DFT results

[r2SCAN+rVV10] Cl2 adsorbed on W(110)-(2×1)-O with 0.5 ML O in threefold hollows, coverage 0.88 per nm², reacted: split into 2 × Cl (on W), 1 Cl-Cl bond opened: adsorption energy contribution from nonlocal vdW correlation = -0.41 eV
[r2SCAN+rVV10] GaMe3 adsorbed on bare Si0.5Ge0.5(100), with buckled dimers (p(2×2)), coverage 0.82 per nm², reacted: split into GaC2H6 (on Ge) and CH3 (on Si), 1 Ga-C bond opened (remark: one random arrangement of the alloy): adsorption energy contribution from nonlocal vdW correlation = -0.34 eV